| Compound | Symmetry | System | Theory | Electronic density of states near the Fermi level (within about 0.4 eV) [states/eV per atom] | Total spin moment ms of the cell [Bohr magnetons] | Maximum spin magnetic moment on a single atom [Bohr magnetons] |
|---|---|---|---|---|---|---|
| CrNiGe | Cmcm | neutral Ge vacancy defect, 24-atom cell | HSE06 | 0.223 | 0.002 | 3.491 |